## Nb2 Ni1 S6 (C2/m, No. 12), neutral S self-interstitial, 27 atoms/cell
vdW-DF-cx results
mean density of states in a window of roughly ±0.4 eV centred on E_F: 0.232 states/eV per atom

## Co2PtNi3 (Amm2), (010) surface, 3.9 Å film
PBEsol results
mean nearest-neighbour distance: 2.337 Å
film thickness (nucleus to nucleus): 2.803 Å
minimum distance between any two atoms: 2.216 Å

## Pt1 Rh3(0001) surface (P63/mmc, No. 194), 6.6 Å thick film
WC results
remark: doubtful: it includes the strain energy of another functional's geometry
surface energy γ: 2.13 J/m2

## Y4Mg6SiGe3 (P1)
HSE06 results
calculated bandgap: 0.00 eV

## Ag1 Ir1 Mo1 W1 (Pmm2, No. 25), neutral Mo antisite on the W site (next to 6 Ag, 2 Ir and 4 W), 32 atoms per supercell, pure elements as reference
BEEF-vdW results
remark: doubtful: it includes the strain energy of another functional's geometry
ΔE_f: -0.33 eV

## ordered In0.25Al0.75P(010) surface (Cm, No. 8), 7.9 Å thick film
r2SCAN+D4 results
calculated bandgap: 2.24 eV

## Ga3Al3NAs5 (Pm), neutral Ga-on-Al antisite (next to 1 N), 24-atom cell
r2SCAN results
largest displacement magnitude among host-lattice atoms: 0.039 Å

## Br2 I2 K2 Te1 (Fmmm, No. 69)
AM05 results
calculated bandgap: 1.40 eV

## La2 Ru1 Si1(11-20) surface (R3m, No. 160), 4.2 Å thick film
HSE06 results
work function φ: 3.33 eV

## Cs3 Ir1 O4 (I4/mmm, No. 139), Cl-for-O substitution, on 1 of 16 sublattice sites
HSE06 results
calculated widest gap in the density of states around E_F: 1.296 eV
calculated E_gap (HOMO-LUMO): 1.296 eV
net spin magnetic moment per cell: 7 μ_B
largest atomic spin magnetic moment: 0.811 μ_B

## Ge4 N8 Si1 Zr1 (R3m, No. 160), neutral N vacancy (next to 3 Ge and 1 Si), 28 atoms per supercell, pure elements as reference
TPSS results
remark: doubtful: it includes the strain energy of another functional's geometry
ΔE_f: 2.95 eV

## B1 Cr1 W1(100) surface (Immm, No. 71), 9.1 Å thick film
TASK results
work function φ: 4.06 eV